Calculated properties

Q: What does r2SCAN give for vacancy-assisted rhenium migration in IrAl (Pm3̄m) (substituting for Al, as a complex with a vacant Al site) (remark: not checked against measurements; the ideal crystal is unstable in this method; an upper bound; activation energies built on it missed their lab check)?
A: The 3D migration barrier is 3.03 eV and the maximum saddle-point energy of the dopant-moving jumps, with the lowest dopant–vacancy pair as zero is 2.27 eV.

Task: estimate the PBEsol on r²SCAN geometries result for vacancy-assisted palladium migration in WSi₂ (I4/mmm) (substituting for Si, as a complex with a vacant Si site) (remark: not checked against measurements; activation energies built on it missed their lab check).
Answer: activation energy for migration within the (001) plane 0.51 eV, upper bound on the 3D migration barrier 2.32 eV and maximum saddle-point energy of the dopant-moving jumps, with the lowest dopant–vacancy pair as zero 0.22 eV